Calculated properties

anatase-type TiO₂ containing 1 oxygen vacancy and 2 Ti-site Nd for every 8 formula units, stress-free P1 structure, lowest-energy arrangement identified, parent anatase axes, a ≤ b
functional: LDA
remark: not checked against measurements; the anatase cell is probably only metastable; the anatase cell is partly reconstructed; an anion lies between two sites, so this means little; includes local shifts around the defects
mean polar displacement of Ti along a: 0.002 Å
mean polar displacement of Ti along b: 0.027 Å
mean polar displacement of Ti along c: 0.010 Å
ionic polarization from formal charges: 1.4 μC/cm²

tin-doped Hf₀.₅Zr₀.₅O₂ in the polar Pca2_1 phase, Sn on 6.25% of cation sites, fully relaxed, single Hf₁₅Zr₁₅Sn₂O₆₄ SQS
functional: HSE06
mean static permittivity (at fixed strain): 22.9
static permittivity along the long axis a (at fixed strain): 19.2
static permittivity along b (at fixed strain): 24.5
static permittivity along the polar axis c (at fixed strain): 24.9

amorphous ternary oxide containing indium and zinc in a mole ratio of 2 to 1, In atom (bonded to 5 O at 2.06 to 2.24 Å), defect-free, melt-quenched sample 2
functional: r²SCAN
remark: such values missed their lab check, which had only other elements; a learned potential made the glass
quadrupole coupling C_Q of ¹¹⁵In: -81 MHz
field-gradient asymmetry η: 0.22

FSG (SiOF) with 7 at.% F (modeled as Si₃₆F₈O₆₈), reaction Si-O + H2O → Si-OH + H-O of one molecule with one Si-O bond, for one representative 1.62 Å Si–O bond, attacked Si coordinated by 4 O, leaving O by 2 Si, Si–O–Si angle 135°
functional: transition-state theory on r2SCAN+rVV10
remark: not checked against measurements; the glass is a bond-switching model; no tunnelling or back reaction
log10 of the prefactor in s⁻¹ (including the zero-point term, 25 °C): 13.0
log10 of the rate constant in s⁻¹ (once the molecule is beside the bond, 400 °C): -0.9
log10 of the rate per bond in s⁻¹ (in equilibrium with the gas at 1 bar, 400 °C): -4.1
log10 of the prefactor in s⁻¹ (including the zero-point term, 400 °C): 12.0
log10 of the rate constant in s⁻¹ (once the molecule is beside the bond, 900 °C): 4.3
log10 of the rate per bond in s⁻¹ (in equilibrium with the gas at 1 bar, 900 °C): 0.1

α-cristobalite SiO₂(101) surface with 4.9 single silanol groups per nm², C atom (in a molecule with no bond to the surface; bonded to 3 H and C) of intact adsorbed BuOH, surface concentration Γ = 0.61 nm⁻²
functional: HSE06 ΔSCF on r2SCAN+rVV10 geometries
remark: its lab check passed, but had no case like this
core-level C 1s binding energy (from the vacuum level of the adsorbate-free surface, calibrated to one measured line): 290.29 eV

amorphous InGaZnO4 of low density (5.24 g/cm³), O atom (bonded to 2 Ga and 1 Zn; 2.81 Å from the defect) at interstitial H (charge -1; as H on metal; nearest metals Ga at 1.6 Å, Zn at 3.1 Å, Zn at 3.2 Å, Ga at 3.2 Å and Zn at 3.3 Å)
functional: LAK on r2SCAN geometries
remark: such values missed their lab check; a learned potential made the glass; usually not the lowest form at this charge
quadrupole coupling C_Q of ¹⁷O: 5.29 MHz

amorphous ternary oxide containing indium and zinc in a mole ratio of 1 to 3, Zn atom (bonded to 4 O; 2.43 Å from the defect) at an O vacancy holding two H (charge +2; as one H on metal and a hydroxyl; the missing O was bonded to 3 In and 1 Zn; nearest metals Zn at 2.1 Å, In at 2.1 Å, In at 2.2 Å, In at 2.7 Å and Zn at 2.8 Å)
functional: r²SCAN
remark: such values missed their lab check; a learned potential made the glass
quadrupole coupling C_Q of ⁶⁷Zn: 31.2 MHz
field-gradient asymmetry η: 0.65

gaseous CH3CH2OCH2
functional: ωB97M-V//ωB97X-D3(BJ)
remark: not checked against measurements; the ion is at best metastable
adiabatic electron affinity: -0.10 eV

intermediate in the gas-phase oxidative addition of SiH₄ to RhCl(CO) to give RhH(SiH₃)Cl(CO), triplet, with both the old and the new bonds, off the path
functional: ωB97X-D3(BJ)
entropy at 298 K and 1 bar relative to the separated reactants: -121.1 J/(mol K)
Rh-H distance (additional bond between the two reactants): 1.93 Å
Rh-H Mayer bond order (additional bond between the two reactants): 0.25
total Hirshfeld charge on the first reactant's atoms: -0.10 e
net spin population on the first reactant's atoms: 1.77

NH2 adsorbed on amorphous Si2N2O with 1.7 NH2, 3.4 OH and 3.4 NH per nm², coverage 0.85 per nm², intact
functional: ωB97M-V//r2SCAN+rVV10
remark: not checked against measurements; one small patch, and a learned potential made the glass; the surface is metastable, as it has a lower form; a bond of the surface opens
adsorption energy (negative if bound): -1.36 eV

reaction SiH2I2* → SiHI2* + H* on Si-terminated CoSi2(111) precovered with 4.0 (Cp) per nm², A = 1.49 nm²
functional: RPBE//rev-vdW-DF2
remark: the layer rearranges into a higher form than its reference, and a lower one may exist
reverse activation barrier from the separately adsorbed products: 0.31 eV

a-Si₃N₄ surface bearing 4.3 NH₂ groups and 4.3 NH groups per nm², reaction [C5H7O2]* + Mo(cht)(CO)3 → [C5H7O2]Mo(cht)(CO)2* + CO (Mo(cht)(CO)3 = tricarbonyl(cycloheptatriene)molybdenum) at a full inhibitor layer of acetylacetone (enol) (bound by Hacac + NH2* → C5H7O2* + NH3; 3.4 per nm²), supercell area of 1.16 nm²
functional: rev-vdW-DF2//r2SCAN+rVV10
remark: not checked against measurements; its edge-sharing tetrahedra may be unusually reactive; one patch of a glass that a learned potential made; the slab has a lower form
reaction energy (from the separated reactants to the adsorbed products): 0.48 eV
reaction energy (from the separated reactants to the separated products): 0.64 eV

amorphous HfO₂ with 6.7×10¹⁴ OH/cm², tetrakis(ethylmethylamido)hafnium adsorbed on a full inhibitor layer of (dimethylamino)trimethylsilane (bound by SiMe3(NMe2) + H* → SiC3H9* + C2H7N; 2.5 per nm²), less one molecule per cell,, A = 1.19 nm², P = 10 Pa
functional: transition-state theory on optB88-vdW//r2SCAN+rVV10
remark: not checked against measurements; crowded by its periodic images; one patch of a glass that a learned potential made; with estimated vibrations
log10 of the equilibrium fractional coverage by the intact molecule, ignoring reactions (250 °C): -2.4

amorphous In-Ga-Zn oxide (In:Ga:Zn = 3:2:1), O atom (neighbours Ga at 1.88 Å (which has 4 O), In at 2.30 Å (6 O), In at 2.36 Å (6 O), In at 2.54 Å (6 O); H at 2.13 Å; 2.13 Å from the defect) at interstitial H (charge 0; as H on metal; nearest metals Ga at 1.9 Å, In at 2.4 Å, In at 2.5 Å, In at 2.6 Å and Ga at 2.9 Å)
functional: r²SCAN
remark: a learned potential made the glass; this form is never the stable one in HSE06
net s spin on the atom (in its PAW sphere): 0.005 electrons
net p spin on the atom (in its PAW sphere): 0.160 electrons

*(CH₃)₃CNH₂ → *CH₃C(CH₂)(CH₃)NH₂ + *H over Rh(111)
functional: harmonic transition-state theory on RPBE//rev-vdW-DF2
log10 of the forward rate constant in s⁻¹ (200 °C): 4.0
log10 of the forward rate constant in s⁻¹ (300 °C): 5.5
log10 of the forward rate constant in s⁻¹ (400 °C): 6.5
log10 of the backward rate constant in s⁻¹ (300 °C, per site at unit coverages): 7.6
log10 of the reaction probability per collision from the gas (300 °C): -9.4

[As(C₂H₃O₂)(OH)₂] dissolved in water, trigonal pyramidal, singlet, ligand bound by 1 carboxyl O; ligand, in any protonation state: acetate
functional: ωB97M-V/SMD//B3LYP-D4 with 12 explicit outer waters
total intrinsic atomic orbital charge on the outer waters: -0.01 e

gas-phase reaction Ru(iPr-amd)2(CO)2 + H2 → RuH(iPr-amd)(CO)2 + HiPr-amd, iPr-amd: N,N'-diisopropylacetamidinato
functional: ωB97M(2)//PBE0-D3(BJ)
remark: not checked against measurements
reaction enthalpy at 298 K: 85.7 kJ/mol

hafnon (hafnium orthosilicate), phosphorus on the silicon site, charge -2, spin 1/2, about C1 symmetry, nucleus: P with 3 O at 1.66 to 1.80 Å and 1 Si at 2.44 Å, part of the defect and with the most spin
functional: r2SCAN on HSE06 geometries
remark: this charge is never the stable one
net spin on the atom (in its Voronoi cell): 0.505 electrons

gallium(III) nitride (GaN), aluminum on the gallium site next to the nitrogen self-interstitial, charge -1, atom: N with 1 N at 1.49 Å, 2 Ga at 1.80 to 2.12 Å and 1 Al at 1.85 Å, part of the defect
functional: PBEsol ΔSCF on r2SCAN geometries
remark: such values missed their lab check
core-level N 1s binding-energy shift (relative to the perfect crystal): -1.04 eV

amorphous TiO₂ with 4.1×10¹⁴ OH/cm², reaction O-H* + MoO2Cl2 → O-MoO2Cl* + HCl at a full inhibitor layer of trimethoxy(propyl)silane (bound by Si(nPr)(OMe)3 + H* → SiC5H13O2* + CH4O; 2.0 per nm²), less one molecule per cell,, supercell area of 1.46 nm²
functional: rev-vdW-DF2//r2SCAN+rVV10
remark: not checked against measurements; one patch of a glass that a learned potential made
transition-state energy (relative to the separated reactants): 0.00 eV
activation barrier (from the adsorbed state): 0.97 eV
shift of the transition-state energy by the inhibitor (inhibited less uninhibited surface, each at its best site): 0.62 eV
reaction energy (from the separated reactants to the adsorbed products): -0.47 eV
reaction energy (from the separated reactants to the separated products): -0.04 eV

dititanium nitride (Ti₂N) (space group P4₂/mnm), fluorine in an interstitial position, p(HF) = p(H₂) = 1 bar, assuming no compound formation
functional: r²SCAN
remark: not checked against measurements
log10 of the solubility in F atoms per host atom (100 °C): -3.3
log10 of the solubility in F atoms per host atom (400 °C): -3.8
log10 of the solubility in F atoms per host atom (800 °C): -4.0

ferroelectric LiNbO3 (space group R3c), Cl on O's site
functional: HSE06
remark: this method missed its lab check on levels
zero phonon line (hole capture at charge 0): 4.54 eV
relaxation energy (hole capture at charge 0): 1.02 eV
mean phonon energy (hole capture at charge 0): 83 meV
lower bound on the Huang Rhys factor (hole capture at charge 0): 12.3
classical barrier to nonradiative capture (hole capture at charge 0): 3.05 eV
emission peak if radiative (hole capture at charge 0): 3.52 eV

the gas-phase dissociative electron attachment e⁻ + InH → In + H⁻
functional: r2SCAN-D4//ωB97X-D3(BJ)
remark: not checked against measurements
thermochemical threshold energy at 0 K: 1.74 eV

cluster of 2 Al atoms on the clean Ti termination of TiN(111), lowest-energy structure found, unreacted with the surface
functional: GGA-PBEsol
remark: the same calculation in r2SCAN+rVV10 missed its lab check; the program warned about an electronic state; the slab's magnetism may be an artefact
binding energy per atom against isolated adatoms (positive if bound): 0.20 eV
energy to detach one atom as an isolated adatom: 0.39 eV
energy per atom relative to the bulk metal: -0.25 eV
binding energy per atom against free atoms (positive if bound): 4.05 eV

Si₃Ge in the P-4m2 structure with 12.5% In occupancy of the Ge sublattice (1.5×10²¹ cm⁻³), ordered alloy, neutral dopants in a periodic supercell, undoped r2SCAN lattice parameters, without SOC
functional: LAK on r2SCAN geometries
remark: the same calculation in HSE06 missed its lab check
optical effective mass (undoped host with as many holes in rigid bands): 0.389 m_e
unscreened plasma energy (undoped host with as many holes in rigid bands): 2.31 eV

amorphous ternary oxide containing gallium and zinc in a mole ratio of 1 to 2, Zn atom (with a share of the trapped electrons; neighbours O at 1.98, 2.00 and 2.07 Å; nearest metal Ga at 2.35 Å; 5.37 Å from the defect) at an O vacancy holding one H (charge -1; as H on metal; the missing O was bonded to 2 Ga and 1 Zn; nearest metals Zn at 1.6 Å, Ga at 1.8 Å, Zn at 3.0 Å, Ga at 3.2 Å and Zn at 3.3 Å)
functional: HSE06 on r2SCAN geometries
remark: such values missed their lab check; a learned potential made the glass; metals trap two of the electrons, and in HSE06 such forms are almost never as stable as charge +1; the sign means little, as η is near 1
quadrupole coupling C_Q of ⁶⁷Zn: -20.5 MHz
field-gradient asymmetry η: 0.92

Al3Hf (space group I4/mmm), D022 structure
functional: PBEsol + defect scattering theory
remark: not checked against measurements; this defect holds the excess only below a site fraction of about 8e-07 at 400 °C; a host atom left its site as it relaxed; another form has nearly the same energy
residual resistivity per at.% of excess Al (dilute limit, with interstitial Al as the compensating defect): 22.5 μΩ cm

O-adsorbed Al(100) (θ = 6.3 O/nm², initially adsorbate-free surface), cell area 1.27 nm²
functional: r2SCAN+rVV10
remark: a rebuilt layer, which a real surface needn't reach
mean Bader charge before the modification (surface Al bonded to 1 O of the added atoms): 0.00 e
mean Bader charge after the modification (surface Al bonded to 1 O of the added atoms): 0.61 e
mean length of the intact back bonds to Al before the modification (surface Al bonded to 1 O of the added atoms): 2.839 Å
mean length of the intact back bonds to Al after the modification (surface Al bonded to 1 O of the added atoms): 2.987 Å

polar orthorhombic HfO₂ (space group 29) with cation-site Pr at 12.5% and compensating O vacancies on 3.12% of the O sublattice, fully relaxed, single Hf₂₈Pr₄O₆₂ SQS
functional: r2SCAN+rVV10
remark: not checked against measurements; the polar phase is strongly distorted
Hill bulk modulus: 202 GPa
Hill shear modulus: 92 GPa

Σ3 (441)/(225) [11̄0] asymmetric tilt grain boundary in silver, fcc phase
functional: PBEsol + Landauer transport
remark: the same calculation in r2SCAN missed its lab check
specific resistance: 0.0945 fΩ m²
mean electron reflection probability (incident from the (441) grain): 9.22 %
mean electron reflection probability (incident from the (225) grain): 6.18 %
Landauer conductance per area: 0.8142 ×10¹⁵ S/m²

intermediate of the gas-phase reaction HN(CH3)2 + Si(OH)3(Si(OH)3) → SiH(OH)3 + Si(OH)3(N(CH3)2), singlet, whose only reacting bonds are the old H-N and the new Si-N; second reactant: a molecular model of an oxygen vacancy, which is an Si-Si bond; surface modeled: silica
functional: ωB97X-D3(BJ)
entropy at 298 K and 1 bar relative to the separated reactants: -181.9 J/(mol K)
total Hirshfeld charge on the first reactant's atoms: 0.30 e

COOH(ads) → CO(ads) + OH(ads) on mixed-terminated (Al/Sc) Al₃Sc(111)
functional: rev-vdW-DF2
C-O distance in the transition state (breaking bond): 1.75 Å
magnitude of the transition state's imaginary frequency (rigid slab): 256 cm-1
net Bader charge on the adsorbate in the transition state: -0.93 e
zero-point correction to the forward barrier: -0.09 eV